DFT results

According to LAK on r²SCAN geometries, an O atom (bonded to 2 In, 1 Ga and 1 Zn at 1.85 to 2.19 Å) in amorphous InGaZnO4 generated with a cooling rate of 3 K/ps (defect-free, melt-quenched sample 4) (remark: such values missed their lab check; a learned potential made the glass; the sign means little, as η is near 1) has an electric quadrupole coupling constant C_Q of the O-17 nucleus of -2.38 MHz.